crystal & case & functional & remark & result \\
\hline
an isolated pair of neutral Se and Mo atoms & lowest electronic state found, head-on collision, by centre-of-mass energy & scalar-relativistic MP2 & not checked against measurements; less sure, as one determinant describes the pair poorly & distance of closest approach (at 100 eV) 1.119 Å \\
pair of neutral Tc and Pt atoms in vacuum & energies in the center-of-mass system, collision at zero impact parameter, lowest state found & scalar-relativistic Hartree-Fock & not checked against measurements & distance of closest approach (at 300 eV) 0.963 Å; distance of closest approach (at 1000 eV) 0.732 Å; distance of closest approach (at 3000 eV) 0.536 Å \\
pair of neutral Kr and Ta atoms in vacuum & energies in the center-of-mass system, collision at zero impact parameter, lowest state found & scalar-relativistic CCSD(T) & not checked against measurements & distance of closest approach (at 300 eV) 0.929 Å; distance of closest approach (at 1000 eV) 0.683 Å \\
pair of neutral Ne and Se atoms in vacuum & energies in the center-of-mass system, collision at zero impact parameter, lowest state found & scalar-relativistic LDA & not checked against measurements & distance of closest approach (at 1000 eV) 0.439 Å; distance of closest approach (at 3000 eV) 0.2884 Å \\
pair of neutral Cs and W atoms in vacuum & energies in the center-of-mass system, collision at zero impact parameter, lowest state found & scalar-relativistic PBE0 & not checked against measurements & distance of closest approach (at 300 eV) 1.017 Å; distance of closest approach (at 1000 eV) 0.758 Å; distance of closest approach (at 3000 eV) 0.558 Å \\
pair of neutral N and Br atoms in vacuum & energies in the center-of-mass system, collision at zero impact parameter, lowest state found & scalar-relativistic LDA & not checked against measurements & distance of closest approach (at 1000 eV) 0.3979 Å; distance of closest approach (at 3000 eV) 0.2515 Å \\
pair of neutral Cu and Ge atoms in vacuum & energies in the center-of-mass system, collision at zero impact parameter, lowest state found & scalar-relativistic ωB97M-V & not checked against measurements & distance of closest approach (at 1000 eV) 0.562 Å; distance of closest approach (at 3000 eV) 0.3925 Å \\
pair of neutral Ni and Y atoms in vacuum & energies in the center-of-mass system, collision at zero impact parameter, lowest state found & scalar-relativistic r2SCAN & not checked against measurements & distance of closest approach (at 1 eV) 1.632 Å; distance of closest approach (at 3 eV) 1.560 Å; distance of closest approach (at 10 eV) 1.418 Å; distance of closest approach (at 30 eV) 1.236 Å; distance of closest approach (at 100 eV) 1.005 Å; distance of closest approach (at 300 eV) 0.799 Å \\
pair of neutral Cr and Co atoms in vacuum & energies in the center-of-mass system, collision at zero impact parameter, lowest state found & scalar-relativistic MP2 & not checked against measurements; far from CCSD(T), as second order isn't enough & distance of closest approach (at 1 eV) 1.381 Å; distance of closest approach (at 3 eV) 1.314 Å; distance of closest approach (at 10 eV) 1.221 Å; distance of closest approach (at 30 eV) 1.086 Å \\
pair of neutral K and Kr atoms in vacuum & energies in the center-of-mass system, collision at zero impact parameter, lowest state found & scalar-relativistic CCSD(T) & not checked against measurements & distance of closest approach (at 1 eV) 2.523 Å; distance of closest approach (at 3 eV) 2.198 Å; distance of closest approach (at 10 eV) 1.832 Å; distance of closest approach (at 30 eV) 1.478 Å; distance of closest approach (at 100 eV) 1.094 Å; distance of closest approach (at 300 eV) 0.805 Å \\
pair of neutral Te and La atoms in vacuum & energies in the center-of-mass system, collision at zero impact parameter, lowest state found & scalar-relativistic LDA & not checked against measurements & distance of closest approach (at 1000 eV) 0.744 Å; distance of closest approach (at 3000 eV) 0.536 Å \\
pair of neutral Ni and Zr atoms in vacuum & energies in the center-of-mass system, collision at zero impact parameter, lowest state found & scalar-relativistic Hartree-Fock & not checked against measurements & distance of closest approach (at 10 eV) 1.591 Å; distance of closest approach (at 30 eV) 1.279 Å; distance of closest approach (at 100 eV) 1.015 Å; distance of closest approach (at 300 eV) 0.801 Å; distance of closest approach (at 1000 eV) 0.600 Å; distance of closest approach (at 3000 eV) 0.4189 Å \\
pair of neutral Al and Hf atoms in vacuum & energies in the center-of-mass system, collision at zero impact parameter, lowest state found & scalar-relativistic r2SCAN & not checked against measurements & distance of closest approach (at 300 eV) 0.774 Å; distance of closest approach (at 1000 eV) 0.547 Å; distance of closest approach (at 3000 eV) 0.3795 Å \\
pair of neutral Ca and Ge atoms in vacuum & energies in the center-of-mass system, collision at zero impact parameter, lowest state found & scalar-relativistic r2SCAN & not checked against measurements & distance of closest approach (at 1 eV) 2.021 Å; distance of closest approach (at 3 eV) 1.844 Å; distance of closest approach (at 10 eV) 1.564 Å; distance of closest approach (at 30 eV) 1.297 Å; distance of closest approach (at 100 eV) 1.012 Å; distance of closest approach (at 300 eV) 0.750 Å \\
pair of neutral Y and Re atoms in vacuum & energies in the center-of-mass system, collision at zero impact parameter, lowest state found & scalar-relativistic PBE0 & not checked against measurements; lacks spin-orbit coupling, which matters here & distance of closest approach (at 1 eV) 1.822 Å; distance of closest approach (at 3 eV) 1.738 Å; distance of closest approach (at 10 eV) 1.587 Å; distance of closest approach (at 30 eV) 1.399 Å; distance of closest approach (at 100 eV) 1.163 Å \\
pair of neutral Li and Nb atoms in vacuum & energies in the center-of-mass system, collision at zero impact parameter, lowest state found & scalar-relativistic r2SCAN & not checked against measurements & distance of closest approach (at 1 eV) 1.755 Å; distance of closest approach (at 3 eV) 1.559 Å; distance of closest approach (at 10 eV) 1.254 Å; distance of closest approach (at 30 eV) 0.988 Å; distance of closest approach (at 100 eV) 0.714 Å; distance of closest approach (at 300 eV) 0.501 Å \\
pair of neutral Ar and In atoms in vacuum & energies in the center-of-mass system, collision at zero impact parameter, lowest state found & scalar-relativistic MP2 & not checked against measurements & distance of closest approach (at 1 eV) 2.398 Å; distance of closest approach (at 3 eV) 2.074 Å; distance of closest approach (at 10 eV) 1.724 Å; distance of closest approach (at 30 eV) 1.419 Å; distance of closest approach (at 100 eV) 1.090 Å; distance of closest approach (at 300 eV) 0.825 Å \\
an isolated pair of neutral Mn and Fe atoms & lowest electronic state found, head-on collision, by centre-of-mass energy & scalar-relativistic Hartree-Fock & not checked against measurements & distance of closest approach (at 3 eV) 2.069 Å; distance of closest approach (at 10 eV) 1.603 Å; distance of closest approach (at 30 eV) 1.212 Å; distance of closest approach (at 100 eV) 0.912 Å; distance of closest approach (at 300 eV) 0.700 Å; distance of closest approach (at 1000 eV) 0.513 Å \\
Se + Se system (two neutral atoms in free space) & energies in the center-of-mass system, collision at zero impact parameter, lowest state found & scalar-relativistic CCSD(T) & not checked against measurements & distance of closest approach (at 1 eV) 1.726 Å; distance of closest approach (at 3 eV) 1.665 Å; distance of closest approach (at 10 eV) 1.528 Å; distance of closest approach (at 30 eV) 1.334 Å; distance of closest approach (at 100 eV) 1.066 Å; distance of closest approach (at 300 eV) 0.823 Å \\
an isolated pair of neutral Fe and Re atoms & lowest electronic state found, head-on collision, by centre-of-mass energy & scalar-relativistic r2SCAN & not checked against measurements; lacks spin-orbit coupling, which matters here & distance of closest approach (at 1 eV) 1.663 Å; distance of closest approach (at 3 eV) 1.567 Å; distance of closest approach (at 10 eV) 1.425 Å; distance of closest approach (at 30 eV) 1.257 Å; distance of closest approach (at 100 eV) 1.046 Å \\
an isolated pair of neutral P and Xe atoms & lowest electronic state found, head-on collision, by centre-of-mass energy & scalar-relativistic LDA & not checked against measurements & distance of closest approach (at 1000 eV) 0.574 Å; distance of closest approach (at 3000 eV) 0.385 Å \\
pair of neutral B and Re atoms in vacuum & energies in the center-of-mass system, collision at zero impact parameter, lowest state found & scalar-relativistic PBE0 & not checked against measurements; lacks spin-orbit coupling, which matters here & distance of closest approach (at 1 eV) 1.410 Å; distance of closest approach (at 3 eV) 1.351 Å; distance of closest approach (at 10 eV) 1.223 Å; distance of closest approach (at 30 eV) 1.049 Å; distance of closest approach (at 100 eV) 0.820 Å; distance of closest approach (at 300 eV) 0.615 Å \\
pair of neutral N and S atoms in vacuum & energies in the center-of-mass system, collision at zero impact parameter, lowest state found & scalar-relativistic ωB97M-V & not checked against measurements & distance of closest approach (at 1 eV) 1.163 Å; distance of closest approach (at 3 eV) 1.129 Å; distance of closest approach (at 10 eV) 1.047 Å; distance of closest approach (at 30 eV) 0.920 Å; distance of closest approach (at 100 eV) 0.731 Å; distance of closest approach (at 300 eV) 0.505 Å \\
an isolated pair of neutral He and Si atoms & lowest electronic state found, head-on collision, by centre-of-mass energy & scalar-relativistic PBE0 & not checked against measurements & distance of closest approach (at 1000 eV) 0.1648 Å; distance of closest approach (at 3000 eV) 0.0822 Å \\